DFT results

crystal; space group; system; theory; remark; result
Ti₄Au₂C₂N (0001); P3̄m1, #164; -; r²SCAN; -; γ_surf 0.89 J m-2
SrPbSeS; P4/mmm; -; r²SCAN+rVV10; -; total magnetic moment per atom 0.00 μB/atom
CsBaBi2Nb3O12; Cm; -; r²SCAN; -; formation energy -2.46 eV per atom
La₂AlO₃N; I4mm, #107; -; r²SCAN; -; cell volume per atom 13.0 Å³ per atom
Zr₂AlSi₂; Immm, #71; -; r²SCAN; -; total magnetic moment per atom 0.00 μB/atom
TiGeO₄; Cmcm, #63; -; r²SCAN; -; "crystallographic density D_x 4.39 g/cc; signed distance to the hull of all other phases (positive above) 144 meV/atom; cohesion energy 5.72 eV per atom"
Zr7AgGa2; P4/mmm; neutral Zr vacancy; GGA-PBEsol; -; M_tot(with vacancy) − M_tot(pristine) 0.00 μ_B
ScTiAl4; F-43m; (211) surface; r²SCAN; -; γ_surf 1.52 J m-2
PrNiGa; P4/nmm, #129; -; r²SCAN; -; "crystallographic density D_x 7.25 g/cc; signed distance to the hull of all other phases (positive above) 22 meV/atom; DOS at E_F 0.69 per eV per atom"
LuTiO₃; Cc, #9; -; HSE06; -; theoretical E_g^dir 1.30 eV
Pd₂₉Tl₇ (001); Pmm2, #25; -; PET-MAD, on structures that it relaxed and DFT didn't; on the Pd5Tl side of (001), next to Pd; "activation energy for dissociative chemisorption of H₂O(g) (ML potential energies and geometries) 0.27 eV; dissociation barrier of adsorbed H₂O (MLIP, on MLIP-relaxed structures) 0.76 eV; H₂O dissociation TS energy from a machine-learning potential on structures it optimized 0.27 eV; MLIP energy of adjacent coadsorbed H₂O fragments (MLIP-relaxed structures) -0.36 eV"
TiV₂Au₂C₂; R3̄m, #166; -; r²SCAN; -; cell volume per atom 12.6 Å³ per atom
SrCaY₂Co₂Ru₂Si₄; P4mm, #99; -; r²SCAN; -; "crystallographic density D_x 5.04 g/cc; signed distance to the hull of all other phases (positive above) 55 meV/atom; cohesion energy 5.07 eV per atom; DOS at E_F 0.58 per eV per atom"
TlGa25SbAs25; R3; -; r²SCANh; -; "crystallographic density D_x 5.47 g/cc; signed distance to the hull of all other phases (positive above) 19 meV/atom"
Ca₃MoRe₄O₂₀; Cc, #9; -; r²SCAN; -; cell volume per atom 14.6 Å³ per atom
Ni₃Rh; Pm3̄m, #221; -; r²SCAN; -; total magnetic moment per atom 0.88 μB/atom
La2ScAlO6; R-3; -; r²SCAN; -; cell volume per atom 12.1 Å³ per atom
4Ha-niobium diselenide; -; -; r²SCAN+rVV10; -; "elongation of the equilibrium morphology 1; flatness of the Wulff polyhedron 4.64; percentage of total facet area from the dominant form in the equilibrium morphology 56 %; weighted surface energy of the Wulff shape 0.41 J m-2; formation energy at a particle size of 5 nm -0.902 eV per atom"
Mg₈Cd₁₆Zn₇PdO₃₂; C2/m, #12; -; r²SCANh; -; formation energy -1.66 eV per atom
Cs₈PdI₆; I4/mmm, #139; neutral V_I, I-rich; r²SCAN+rVV10; -; E_f 3.47 eV
La2YScO6; P21/c; -; r²SCAN; -; "modulus of elasticity in shear 72 GPa; Young's modulus 187 GPa"
SnMo3O8; P3m1; -; HSE06; -; formation energy -1.85 eV per atom
Cu₂Be₃O₅; I4̄m2, #119; -; r²SCAN+U; -; formation energy -2.13 eV per atom
NbW₂B; P4₂/n, #86; -; r²SCAN; -; bulk modulus 286 GPa
TaIr₅Zn₂; I4/mmm, #139; -; GGA-PBEsol; -; "modulus of elasticity in shear 144 GPa; Young's modulus 369 GPa"
Al₂S₃ (aluminum sulfide); R32, #155; -; vdW-DF3-opt2; -; "interlayer sliding barrier 0.22 meV/Å^2; interlayer sliding barrier (at the harder gap if there are two) 0.22 meV/Å^2"
Cd₁₂As₇Te₂ (110); C2/m, #12; -; r²SCAN; -; work function Φ 4.92 eV
CaPd₃N (221); Pm3̄m, #221; -; r²SCAN; -; γ_surf 1.11 J m-2
CaMg₃Cd₄Ge₈N₁₆; P1, #1; -; HSE06+D3; -; "theoretical band gap with SOC 3.05 eV; crystallographic density D_x 5.75 g/cc; signed distance to the hull of all other phases (positive above) 30 meV/atom"
PtAg3; I4/mmm; -; r²SCAN; -; "modulus of elasticity in shear 38 GPa; Young's modulus 105 GPa"
La4In2O4Te3; I4/mmm; -; r²SCAN; -; cell volume per atom 25.1 Å³ per atom
Nb₃GaAl₈; Immm, #71; -; GGA-PBEsol; -; "crystallographic density D_x 4.99 g/cc; signed distance to the hull of all other phases (positive above) 1 meV/atom; DOS at E_F 0.13 per eV per atom"